According to PBEsol on HSE06 bands+SOC, hole carriers in ordered In0.25Al0.75As (#215) has a 300 K drift mobility of 160 cm² V⁻¹ s⁻¹, a 300 K thermoelectric weighted mobility (μW) of 160 cm² V⁻¹ s⁻¹, a carrier diffusion coefficient at 300 K of 4.1 cm²/s, a carrier momentum relaxation time τm at T = 300 K of 56 fs, an acoustic phonon contribution to resistivity (to the nearest 5%) of 20 and a transport effective mass at 300 K of 0.62 mₑ. At the PBEsol on HSE06 bands level, hole carriers in orthorhombic MgSiN2 shows a 300 K drift mobility of 24 cm² V⁻¹ s⁻¹, a 300 K thermoelectric weighted mobility (μW) of 120 cm² V⁻¹ s⁻¹, a carrier diffusion coefficient at 300 K of 0.62 cm²/s, a carrier momentum relaxation time τm at T = 300 K of 23 fs, an acoustic phonon contribution to resistivity (to the nearest 5%) of 25 and a transport effective mass at 300 K of 1.7 mₑ. According to PBEsol on HSE06 bands, n-type conduction in 6H-SiC (#186) has a 300 K drift mobility of 430 cm² V⁻¹ s⁻¹, a 300 K thermoelectric weighted mobility (μW) of 980 cm² V⁻¹ s⁻¹, a carrier diffusion coefficient at 300 K of 11 cm²/s, a carrier momentum relaxation time τm at T = 300 K of 120 fs, an acoustic phonon contribution to resistivity (to the nearest 5%) of 20 and a transport effective mass at 300 K of 0.51 mₑ. At the PBEsol on HSE06 bands+SOC level, holes in Mg3CdTe4 (P-43m) shows a 300 K drift mobility of 41 cm² V⁻¹ s⁻¹, a 300 K thermoelectric weighted mobility (μW) of 58 cm² V⁻¹ s⁻¹, a carrier diffusion coefficient at 300 K of 1.1 cm²/s, a carrier momentum relaxation time τm at T = 300 K of 19 fs, an acoustic phonon contribution to resistivity (to the nearest 5%) of 15 and a transport effective mass at 300 K of 0.83 mₑ. According to PBEsol on HSE06 bands, holes in alpha-B (R-3m) (remark: Along at least one direction, the mobility isn't converged; The power factor isn't converged with the carriers' mesh of wavevectors) has a μ_drift (∥ a, 300 K) of 9900 cm² V⁻¹ s⁻¹ and a 300 K charge-carrier drift mobility parallel to the c-axis of 1100 cm² V⁻¹ s⁻¹. According to PBEsol on HSE06 bands+SOC, n-type conduction in rhombohedral InSe (remark: The mobility isn't shown to be converged with the carriers' mesh of wavevectors) has a μ_drift (∥ a, 300 K) of 990 cm² V⁻¹ s⁻¹ and a 300 K charge-carrier drift mobility parallel to the c-axis of 1800 cm² V⁻¹ s⁻¹. According to PBEsol on HSE06 bands, n-type conduction in chalcopyrite AgGaS2 has a 300 K drift mobility of 500 cm² V⁻¹ s⁻¹, a 300 K thermoelectric weighted mobility (μW) of 42 cm² V⁻¹ s⁻¹, a carrier diffusion coefficient at 300 K of 13 cm²/s, a carrier momentum relaxation time τm at T = 300 K of 58 fs, an acoustic phonon contribution to resistivity (to the nearest 5%) of 5 and a transport effective mass at 300 K of 0.20 mₑ. At the PBEsol on HSE06 bands level, electrons in In3AlAs4 (P-43m) shows a 300 K drift mobility of 9800 cm² V⁻¹ s⁻¹, a 300 K thermoelectric weighted mobility (μW) of 160 cm² V⁻¹ s⁻¹, a carrier diffusion coefficient at 300 K of 250 cm²/s, a carrier momentum relaxation time τm at T = 300 K of 390 fs, an acoustic phonon contribution to resistivity (to the nearest 5%) of 5 and a transport effective mass at 300 K of 0.069 mₑ. According to PBEsol on HSE06 bands, electrons in rhombohedral YOF (R-3m) (remark: Along at least one direction, the mobility isn't converged; The power factor isn't converged with the carriers' mesh of wavevectors) has a 300 K drift mobility of 9.4 cm² V⁻¹ s⁻¹, a 300 K thermoelectric weighted mobility (μW) of 110 cm² V⁻¹ s⁻¹, a carrier diffusion coefficient at 300 K of 0.24 cm²/s, a carrier momentum relaxation time τm at T = 300 K of 7.1 fs, a transport effective mass at 300 K of 1.3 mₑ and an all-valley density-of-states mass m_DOS at 300 K of 5.2 mₑ. At the PBEsol on HSE06 bands level, hole carriers in ilmenite-type CaSnO3 (remark: The power factor isn't converged with the carriers' mesh of wavevectors; At their thermal speed the carriers would travel less than 0.5 nm between collisions, so transport in bands, which the calculation assumes, doesn't hold) shows a 300 K drift mobility of 1.7 cm² V⁻¹ s⁻¹, a 300 K thermoelectric weighted mobility (μW) of 120 cm² V⁻¹ s⁻¹, a carrier diffusion coefficient at 300 K of 0.044 cm²/s, a carrier momentum relaxation time τm at T = 300 K of 3.8 fs, an acoustic phonon contribution to resistivity (to the nearest 5%) of 10 and a transport effective mass at 300 K of 3.8 mₑ. At the PBEsol on HSE06 bands level, electrons in wurtzite BeO (P63mc) shows a μ_drift (∥ a, 300 K) of 460 cm² V⁻¹ s⁻¹ and a 300 K charge-carrier drift mobility parallel to the c-axis of 450 cm² V⁻¹ s⁻¹. At the PBEsol on HSE06 bands level, electrons in hexagonal La2O3 (P-3m1) (remark: The power factor isn't converged with the carriers' mesh of wavevectors) shows a μ_drift (∥ a, 300 K) of 13 cm² V⁻¹ s⁻¹ and a 300 K charge-carrier drift mobility parallel to the c-axis of 15 cm² V⁻¹ s⁻¹. According to PBEsol on HSE06 bands, n-type conduction in argutite (GeO2) has a 300 K drift mobility of 410 cm² V⁻¹ s⁻¹, a 300 K thermoelectric weighted mobility (μW) of 59 cm² V⁻¹ s⁻¹, a carrier diffusion coefficient at 300 K of 11 cm²/s, a carrier momentum relaxation time τm at T = 300 K of 65 fs, an acoustic phonon contribution to resistivity (to the nearest 5%) of 5 and a transport effective mass at 300 K of 0.28 mₑ. According to PBEsol on HSE06 bands, n-type conduction in beta-GaSe (#194) (remark: Along at least one direction, the mobility isn't converged; The power factor isn't converged with the carriers' mesh of wavevectors) has a 300 K drift mobility of 340 cm² V⁻¹ s⁻¹, a 300 K thermoelectric weighted mobility (μW) of 71 cm² V⁻¹ s⁻¹, a carrier diffusion coefficient at 300 K of 8.8 cm²/s, a carrier momentum relaxation time τm at T = 300 K of 60 fs, a transport effective mass at 300 K of 0.32 mₑ and an all-valley density-of-states mass m_DOS at 300 K of 0.35 mₑ. According to PBEsol on HSE06 bands, electrons in InS (Pnnm) has a 300 K drift mobility of 100 cm² V⁻¹ s⁻¹, a 300 K thermoelectric weighted mobility (μW) of 55 cm² V⁻¹ s⁻¹, a carrier diffusion coefficient at 300 K of 2.6 cm²/s, a carrier momentum relaxation time τm at T = 300 K of 22 fs, an acoustic phonon contribution to resistivity (to the nearest 5%) of 10 and a transport effective mass at 300 K of 0.38 mₑ. At the PBEsol on HSE06 bands+SOC level, holes in MgCd3Te4 (P-43m) shows a 300 K drift mobility of 75 cm² V⁻¹ s⁻¹, a 300 K thermoelectric weighted mobility (μW) of 69 cm² V⁻¹ s⁻¹, a carrier diffusion coefficient at 300 K of 1.9 cm²/s, a carrier momentum relaxation time τm at T = 300 K of 26 fs, an acoustic phonon contribution to resistivity (to the nearest 5%) of 10 and a transport effective mass at 300 K of 0.62 mₑ. At the PBEsol on HSE06 bands+SOC level, holes in rock-salt SrO (Fm-3m) (remark: The power factor isn't converged with the carriers' mesh of wavevectors) shows a 300 K drift mobility of 8.1 cm² V⁻¹ s⁻¹, a 300 K thermoelectric weighted mobility (μW) of 45 cm² V⁻¹ s⁻¹, a carrier diffusion coefficient at 300 K of 0.21 cm²/s, a carrier momentum relaxation time τm at T = 300 K of 7.8 fs, an acoustic phonon contribution to resistivity (to the nearest 5%) of 10 and a transport effective mass at 300 K of 1.7 mₑ. According to PBEsol on HSE06 bands, electrons in InAlN2 (Pmc21) has a μ_drift (∥ a, 300 K) of 880 cm² V⁻¹ s⁻¹, a μ_drift (∥ b, 300 K) of 860 cm² V⁻¹ s⁻¹ and a 300 K charge-carrier drift mobility parallel to the c-axis of 660 cm² V⁻¹ s⁻¹. At the PBEsol on HSE06 bands+SOC level, n-type conduction in orthorhombic Sb2Se3 (#62) (remark: Along at least one direction, the mobility isn't converged) shows a 300 K drift mobility of 63 cm² V⁻¹ s⁻¹, a 300 K thermoelectric weighted mobility (μW) of 53 cm² V⁻¹ s⁻¹, a carrier diffusion coefficient at 300 K of 1.6 cm²/s, a carrier momentum relaxation time τm at T = 300 K of 13 fs, a transport effective mass at 300 K of 0.37 mₑ and an all-valley density-of-states mass m_DOS at 300 K of 0.89 mₑ.